First-principles data

We ran r²SCAN+U+rVV10 on Cs2MgMnBr6 in R-3m, No. 166 and found that its electrons per atom (filled shells, Cs 5p) is 6.0, its band centre from the valence band top (filled shells, Cs 5p) is -6.96 eV, its electrons per atom (filled shells, Mn 3d) is 5.2, its band centre from the valence band top (filled shells, Mn 3d) is -3.26 eV, its electrons per atom (filled shells, Br 4p) is 5.7 and its band centre from the valence band top (filled shells, Br 4p) is -1.80 eV.

We ran HSE06 on TiTaVO6 in P42nm, No. 102 and found that its sizes of the largest moments within atomic spheres (V) is 1.54 μB.